First-principles data

## silicon and cerium co-doped tetragonal-phase Hf0.5Zr0.5O2 (P42/nmc), at 6.25% and 6.25% of cation sites, respectively, stress-free, one quasi-random Hf14Zr14Si2Ce2O64 cell
r2SCAN+rVV10 results
remark: the tetragonal cell is distorted, and is tetragonal only on average; the cell is held, and may deform if free
average dynamical charge of Si, Born (transverse): 3.88 e
average dynamical charge of Hf, Born (transverse): 5.29 e
average dynamical charge of Zr, Born (transverse): 5.38 e
average dynamical charge of Ce, Born (transverse): 5.40 e
average dynamical charge of O, Born (transverse): -2.62 e